Simulation summary

A neutral H interstitial in HPbSeBr (space group C2/m) (24-atom cell) was studied in rVV10, where its computed widest gap near the Fermi level equals 1.207 eV and its computed gap between filled and empty levels equals 0.089 eV.
Within r2SCAN, N substituting for O (site 4 of 4) in GdInO3 (space group P63cm) (1 in 18) (remark: doubtful) is found to have a computed widest gap near the Fermi level of 1.295 eV.